Simulation summary

Task: estimate the PET-OMat-S+D3(BJ) (machine-learned potential) result for RbMg4P2As (P4/mmm) (+3.6% uniaxial strain along [100]).
Answer: strain energy 8.026 meV per atom and uniaxial tensile stress (negative in compression) 2.954 GPa

Q: What does PET-OMat-S (machine-learned potential) give for PbCdSn2Sb4 (I-4) (-0.8% biaxial strain in the (001) plane)?
A: The strain energy is 0.540 meV per atom and the mean in-plane normal stress in the tension-positive convention is -0.267 GPa.

Task: estimate the MACE-MPA-0 (machine-learned potential) result for TiCr$_5$ (C2/m) ((010) in-plane biaxial strain of -2.4%).
Answer: strain energy 12.66 meV per atom and mean in-plane normal stress in the tension-positive convention -6.946 GPa

Q: What does GAM give for B$_2$NP (Pmc2$_1$) ((100) in-plane biaxial strain of -2.4%)?
A: The strain energy is 20.70 meV per atom and the mean in-plane normal stress in the tension-positive convention is -16.06 GPa.